We ran vdW-DF2 on the (010) surface of LaRu2B2 (space group Fddd) (9.1 Å film) and found that its density of states within about 0.2 eV of the Fermi level is 0.613 states/eV per atom.
When the (11-20) surface of MgScS2 (space group #166) (film thickness 5.4 Å) is calculated with DFT-HSE06, the work function is 2.82 eV.
When Ag2CdGeSTe3 (space group #40) is calculated with DFT-r2SCAN, the volume is 29.8 Å³ per atom.
We ran DFT-HSE06 on a neutral vacancy on the tellurium sublattice (site 1 of 3) in Sc5SiTe5 (space group #2) (33 atoms per supercell) and found that its density of states within about 0.4 eV of the Fermi level is 0.372 states/eV per atom.
When a neutral vacancy on the selenium sublattice (next to 3 Cu and 1 Si) in Cu2SiSe3 (space group #44) (30 atoms per supercell) is calculated with HSEsol, the density of states within about 0.4 eV of the Fermi level is 0.014 states/eV per atom.
We ran r2SCAN+SOC on a neutral vacancy on the antimony sublattice (5-fold site) in Sr3Pd4Sb4 (space group #71) (33 atoms per supercell) and found that its density of states within about 0.4 eV of the Fermi level is 0.467 states/eV per atom.
When HfTaSi2C4 (space group #156) is calculated with DFT-r2SCAN, the volume is 12.7 Å³ per atom.
When LaTiP2O8 (space group #5) is calculated with DFT-PBEsol, the largest spin moment on one atom is 0.693 μB.